| crystal | system | theory | remark | C_Q(¹⁷O) [MHz] | ηQ |
|---|---|---|---|---|---|
| Ga-Zn-O in the amorphous phase (Ga:Zn at. ratio 2:1) | O atom (bonded to 1 Ga and 2 Zn; 3.25 Å from the defect) at interstitial H (charge -1; as H on metal; nearest metals Ga at 1.6 Å, Zn at 2.1 Å, Zn at 2.8 Å, Ga at 2.9 Å and Zn at 3.5 Å) | r2SCAN | such values missed their lab check; a learned potential made the glass; usually not the lowest form at this charge; includes a lasting rearrangement of the glass | 5.72 | 0.08 |